Simulation summary

| Compound | Space group | Case | Method | Remark | Result |
|---|---|---|---|---|---|
| AgW3 | Fm-3m | with the lattice vectors of FeW3 | AM05 | - | density of states within about 0.2 eV of the Fermi level 1.079 states/eV per atom; mean Fermi velocity 2.685 10⁵ m/s |
| Ba2Sc2O5 | Pbam | at 2 GPa | rigid-ion Morse (force field) | - | volume 15.5 Å³ per atom |
| Sr3Ga2Cu2O5Se2 | I4/mmm | - | SevenNet-l3i5 (machine-learned potential) | - | shear modulus (Hill average) 38.10 GPa; Young's modulus (Hill average) 99.07 GPa; elastic constant C11 139.1 GPa; elastic constant C12 91.02 GPa; elastic constant C13 51.24 GPa; elastic constant C33 103.0 GPa |
| NbReSe4 | - | 2D slab | LDA | - | computed band gap 1.32 eV |
| Y6Ga2CN | P4/mmm | - | LAK | doubtful: it includes the strain energy of another functional's geometry | formation energy -0.84 eV per atom |
| MnRhGa | Pnma | - | HSE06 | not the ground state | computed band gap 0.00 eV |
| InS | P-3m1 | - | PET-OMAD-S+D3(BJ) (machine-learned potential) | - | elastic constant C44 24.96 GPa; Poisson's ratio (Hill average) 0.263 |
| tetragonal Mo2B | I4/mcm | -1.5% biaxial strain in the (100) plane | MACE-MPA-0 (machine-learned potential) | - | energy relative to the unstrained cell 8.932 meV/atom; mean in-plane stress, positive in tension -8.218 GPa |
| Al3GaS4F4 | P3m1 | - | HSE06+BSE | - | binding energy of the lowest direct exciton 0.758 eV; energy of the lowest bright exciton 4.493 eV; refractive index at 589 nm with excitons 2.054 |
| Li8ZrSnO8 | Amm2 | - | PBEsol | - | formation energy -2.20 eV per atom |
| Hf5C4O | Immm | - | PBEsol | - | bulk modulus 242 GPa |
| RuIrCo | P3m1 | pressurized to 4 GPa | LAK | - | density of states within about 0.2 eV of the Fermi level 0.787 states/eV per atom; spin polarisation near the Fermi level -3.63 %; largest spin moment on one atom 2.203 μB |